DFT results

anti-CdI2-type dititanium oxide (space group P-3m1, #164), compare: structure
functional: RPBE against the same structure
E − E_ref (RPBE, ref: lower-energy structure in the trial report): 10 meV per atom

CsCl-type silver(I) bromide (space group Pm-3m, #221), compare: structure
functional: RPBE against the same structure
E − E_ref (RPBE, ref: lower-energy structure in the trial report): 191 meV per atom

tetragonal BaAl2Si2 (space group I4/mmm, #139), compare: structure
functional: RPBE against the same structure
E − E_ref (RPBE, ref: lower-energy structure in the trial report): 11 meV per atom

LiGe (space group P4/mmm), compare: structure
functional: RPBE against the same structure
E − E_ref (RPBE, ref: lower-energy structure in the trial report): 20 meV per atom

tetragonal lithium fluoroborate (space group I4_1/amd, #141), compare: structure
functional: RPBE against the same structure
E − E_ref (RPBE, ref: lower-energy structure in the trial report): 32 meV per atom